| compound | functional | energy from the start [eV] |
|---|---|---|
| Si: silicon with 2 O and 1 S added, and 1 Si removed, in charge state +2, structure d380cc | PBEsol | -1.37 |
| HfO2: monoclinic HfO2 with 1 Mg and 1 O added, in charge state +2, structure 41fc81 | PBEsol | -0.07 |